SnCa₃I₈ in P3m1, ε_biax = +1% in the (0001) plane, all other strains zero | DFT (LDA) (remark: doubtful) | directionally averaged hole effective mass (harmonic mean) 1.897 mₑ
ordered W₀.₅Mo₀.₅SeTe in P3m1, +2.25% shear, axes [11-20] and [0001] | GLLB-SC | directionally averaged hole effective mass (harmonic mean) 1.067 mₑ
InAsOF5 in C2/m | DFT-PBEsol (remark: doubtful) | directionally averaged hole effective mass (harmonic mean) 4.375 mₑ
ordered Ba₀.₅Sr₀.₅ZrO₃ in Amm2, +3% (100) biaxial strain | DFT-PBEsol | directionally averaged hole effective mass (harmonic mean) 1.424 mₑ | strain energy per atom 22.55 meV/atom | mean in-plane stress σ_∥ (positive = tensile) 7.684 GPa
WO₃ in Cmcm | DFT (LDA) | directionally averaged hole effective mass (harmonic mean) 1.786 mₑ
HgCd₂F₆ in P-3m1 | WC | directionally averaged hole effective mass (harmonic mean) 2.781 mₑ
MgSn₅O₆ in P4mm, -0.8% (001) biaxial strain | PBE+D3(BJ) | directionally averaged hole effective mass (harmonic mean) 1.323 mₑ | strain energy per atom 1.306 meV/atom | mean in-plane stress σ_∥ (positive = tensile) -1.388 GPa
ordered Ge₀.₂Si₀.₈C in I-4, ε_[110] = -1%, uniaxial | DFT (LDA) | directionally averaged hole effective mass (harmonic mean) 0.516 mₑ | strain energy per atom 1.332 meV/atom | longitudinal stress in uniaxial tension (+) or compression (−) -4.116 GPa
Li2CdSiTe4 in I-4 | DFT-PBEsol | directionally averaged hole effective mass (harmonic mean) 0.418 mₑ
GeSiN₂O in Cc | DFT-PBEsol (remark: doubtful) | directionally averaged hole effective mass (harmonic mean) 5.083 mₑ
ordered Cd₀.₇₅Zn₀.₂₅Se₀.₅Te₀.₅ in Cm, ε = -3% along [001], all other strain components zero | DFT (LDA) | directionally averaged hole effective mass (harmonic mean) 0.187 mₑ | strain energy per atom 6.725 meV/atom | longitudinal stress in uniaxial tension (+) or compression (−) -2.529 GPa
zinc-blende GaN in F-43m | r2SCAN+D3(BJ) | directionally averaged hole effective mass (harmonic mean) 0.365 mₑ [experiment: GaN (zincblende, wurtzite): hole mass = 0.6 m_e (300 K)]
In₂BiSbTe₆, 2D sheet, uniaxial ε = -2% along the shortest lattice translation | DFT-PBE (remark: doubtful: the gap is so narrow that the bands may be inverted) | directionally averaged hole effective mass (harmonic mean) 0.470 mₑ
ordered Hf₀.₇₅Zr₀.₂₅O₂ in P-4m2, ε_biax = +1.6% in the (100) plane, all other strains zero | AM05 | directionally averaged hole effective mass (harmonic mean) 1.191 mₑ
ordered Mg₀.₄Zn₀.₆O in R-3m, ε_[11-20] = +1%, uniaxial | DFT-PBE | directionally averaged hole effective mass (harmonic mean) 1.226 mₑ | strain energy per atom 0.601 meV/atom | longitudinal stress in uniaxial tension (+) or compression (−) 2.081 GPa
SnCdGe₂O₇ in C2, ε_[100] = +2%, uniaxial | LAK | directionally averaged hole effective mass (harmonic mean) 2.511 mₑ
ordered Sn₀.₅Si₀.₅O₂ in P2, ε_[010] = -1%, uniaxial | DFT-r2SCAN (remark: doubtful) | directionally averaged hole effective mass (harmonic mean) 5.661 mₑ
InB₃N₃As in Pmm2 | optB88-vdW (remark: doubtful) | directionally averaged hole effective mass (harmonic mean) 0.524 mₑ
ordered Ba₀.₅Sr₀.₅Zr₀.₅Ti₀.₅O₃ in Pmmm | DFT-PBE | directionally averaged hole effective mass (harmonic mean) 1.237 mₑ
gamma-TeO₂ in P2₁2₁2₁, +1% (100) biaxial strain | DFT-PBE | directionally averaged hole effective mass (harmonic mean) 3.889 mₑ | strain energy per atom 0.156 meV/atom | mean in-plane stress σ_∥ (positive = tensile) 0.425 GPa
Sn₂HfBa₃O₉ in Cmmm | PBEsol+U (remark: doubtful) | directionally averaged hole effective mass (harmonic mean) 1.078 mₑ
Bi₂Zn₃S₂Cl₈ in C2/m | PBE+D3(BJ) | directionally averaged hole effective mass (harmonic mean) 1.548 mₑ
InBr, 2D sheet | DFT (LDA) | directionally averaged hole effective mass (harmonic mean) 0.387 mₑ | mean 2D Young's modulus 12.92 N/m
ordered Ge₀.₅Si₂.₅N₄ in Pm, ε_[010] = -3%, uniaxial | GFN1-xTB (tight binding) | directionally averaged hole effective mass (harmonic mean) 1.944 mₑ | strain energy per atom 10.65 meV/atom | longitudinal stress in uniaxial tension (+) or compression (−) -9.937 GPa